Calculated properties

We ran rVV10 on monoclinic ZrTiSe₄ [P2/m] (+1.5% (100) biaxial strain) and found that its lowest optical phonon frequency at Γ (imaginary shown as negative) is -73.69 cm-1.

We ran HSE12 on tetragonal Rb₂CdF₄ [I4/mmm] and found that its lowest optical phonon frequency at Γ (imaginary shown as negative) is 50.70 cm-1.

We ran rVV10 on monoclinic SiSSe [C2/m] (-1.5% (001) biaxial strain) and found that its lowest optical phonon frequency at Γ (imaginary shown as negative) is 64.00 cm-1.

We ran rVV10 on rhombohedral copper aluminum selenide [R3m] and found that its lowest optical phonon frequency at Γ (imaginary shown as negative) is 49.20 cm-1, its mean phonon thermal conductivity κ_ph at a temperature of 300 K is 3.533 W/m·K and its orientation-averaged phonon thermal conductivity at 300 K for isotopically pure material is 3.573 W/m·K.

We ran r2SCAN+D3(BJ) on monoclinic bismuth thiobromide [P2₁/m] (-1.6% (100) biaxial strain) and found that its lowest optical phonon frequency at Γ (imaginary shown as negative) is 40.10 cm-1.

When orthorhombic In₃Al₂P₄Sb [Imm2] ([100] axis strained uniaxially by +1.6%) is calculated with hybrid DFT (HSE06), the lowest optical phonon frequency at Γ (imaginary shown as negative) is 48.30 cm-1.

When rhombohedral gallium monosulfide [R-3m] ([11-20], [0001] shear strain component = +2.25%) is calculated with BEEF-vdW, the lowest optical phonon frequency at Γ (imaginary shown as negative) is 67.85 cm-1.

We ran DFT (r2SCAN) on tetragonal LaNiSi [I4₁md] and found that its lowest optical phonon frequency at Γ (imaginary shown as negative) is 65.68 cm-1.

When tetragonal Nb₃W₂V [P4/mmm] is calculated with DFT (r2SCAN), the lowest optical phonon frequency at Γ (imaginary shown as negative) is 64.00 cm-1.

When trigonal GaB₃As₃Sb [P3m1] is calculated with DFT (PBEsol), the lowest optical phonon frequency at Γ (imaginary shown as negative) is 60.94 cm-1.

We ran DFT (PBEsol) on tetragonal LaCu₂Ge₂ [I4/mmm] and found that its lowest optical phonon frequency at Γ (imaginary shown as negative) is 51.67 cm-1.

We ran SevenNet-l3i5+D3(BJ) (machine-learned potential) on tetragonal LaBiO₂I₂ [P4mm] and found that its lowest optical phonon frequency at Γ (imaginary shown as negative) is 44.66 cm-1.

When TaCo2Al [P4/mmm] is calculated with DFT (r2SCAN), the lowest optical phonon frequency at Γ (imaginary shown as negative) is 144.8 cm-1.

When half-Heusler TiIrAs is calculated with PET-OMat-S (machine-learned potential), the lowest optical phonon frequency at Γ (imaginary shown as negative) is 183.1 cm-1, the mean phonon thermal conductivity κ_ph at a temperature of 300 K is 22.02 W/m·K and the orientation-averaged phonon thermal conductivity at 300 K for isotopically pure material is 22.34 W/m·K.

We ran DFT (PBEsol) on WNiSi2 [Cm] and found that its lowest optical phonon frequency at Γ (imaginary shown as negative) is 132.4 cm-1.

We ran DFT (r2SCAN) on L12 Fe₃Ge (uniaxial strain ∥ [111]: -3%, transverse dimensions constant) and found that its lowest optical phonon frequency at Γ (imaginary shown as negative) is 201.8 cm-1.

We ran DFT (PBEsol) on tetragonal Pb₃W₂N₆ [I4/mmm] and found that its lowest optical phonon frequency at Γ (imaginary shown as negative) is 37.34 cm-1.

We ran optB88-vdW on CoN [F-43m] (-4.5% uniaxial strain along [110]) and found that its lowest optical phonon frequency at Γ (imaginary shown as negative) is 599.8 cm-1.

We ran PET-OMAD-S (machine-learned potential) on hexagonal titanium(II) selenide [P6₃/mmc] and found that its lowest optical phonon frequency at Γ (imaginary shown as negative) is 177.0 cm-1.

We ran hybrid DFT (HSE06) on cubic SrAg₅ [F-43m] and found that its lowest optical phonon frequency at Γ (imaginary shown as negative) is 48.10 cm-1.

We ran SevenNet-0 (machine-learned potential) on WTiNb2C4 [Pmm2] and found that its lowest optical phonon frequency at Γ (imaginary shown as negative) is 79.14 cm-1.

We ran DFT (r2SCAN) on monoclinic SnV₂O₆ [C2/c] and found that its lowest optical phonon frequency at Γ (imaginary shown as negative) is 53.03 cm-1.

When Zn3V2O8 [P-1] is calculated with CHGNet 0.3.0 (machine-learned potential), the lowest optical phonon frequency at Γ (imaginary shown as negative) is 37.79 cm-1.

When trigonal RbHgAlF₆ [P312] is calculated with hybrid DFT (HSE06), the lowest optical phonon frequency at Γ (imaginary shown as negative) is 50.40 cm-1.